DFT results

Formula; Space group; Case; Theory; Remark; Result; experiment
orthorhombic TaPb2; Fddd; -; PBEsol; -; D(E) averaged from about 0.4 eV below to about 0.4 eV above EF 0.535 states/eV per atom; -
gamma-MoC; P-6m2; -; HSE06; -; "D(E) averaged from about 0.2 eV below to about 0.2 eV above EF 0.156 states/eV per atom; average vF 6.278 10⁵ m/s"; -
tetragonal Mg2Mo4NiRh5; I4/mmm; -1% biaxial strain parallel to (001); r2SCAN; -; volume 14 Å³/atom; -
monoclinic IrCuO3; C2/m; -; PBEsol+DMFT; -; calculated electronic band gap 0.0 eV; -
rhombohedral RbKCl2F12; R-3; +1% biaxial strain parallel to (11-20); PBEsol; -; "strain energy -0.154 meV/atom; mean in-plane stress (negative in compression) 0.305 GPa"; -
MoSe2; P21/m; -1.2% biaxial strain in the (001) plane; HSE06+D3(BJ); -; calculated electronic band gap 0.0 eV; unstrained MoSe2 (2H, P63/mmc): band gap = 1.1 eV (bulk, indirect)
orthorhombic CrHfCN; Imma; -; GAM; doubtful: it includes the strain energy of another functional's geometry; relative energy E_rel (reference: I-4m2 ordering) -14.32 meV/atom; -
trigonal Nb10Si6C; P-31m; -; vdW-DF-cx; doubtful: it includes the strain energy of another functional's geometry; E_f -0.7 eV per atom; -
orthorhombic W3MoO12; Pmmm; -; HSE06@PBE; -; calculated electronic band gap 1.9 eV; -
rhombohedral Ti6Fe7; R-3m; -; PBEsol; -; "density ρ 6.833 g/cm^3; average distance from each atom to its closest neighbor 2.474 Å; lattice parameter along the a axis 4.688 Å; c-axis length 25.98 Å; average distance from the Fe site to its first coordination shell 2.546 Å"; -
trigonal BaWPO6; P312; -; PBEsol; -; bulk modulus B0 115 GPa; -
trigonal Co3Ni5Al4; P3m1; -; PBEsol; -; calculated electronic band gap 0.0 eV; -